We ran TPSS on orthorhombic TaTi3Si2Ge2 in No. 47 (-4.5% biaxial strain in the (100) plane) (remark: doubtful: the average over energy may be far from the value at the Fermi level itself, and can even change the other way) and found that its density of states within about 0.2 eV of the Fermi energy is 0.597 states/eV per atom.
We ran r²SCAN on monoclinic WMoO6 in No. 4 and found that its direction-averaged hole mass mh (harmonic mean) is 1.653 m_0.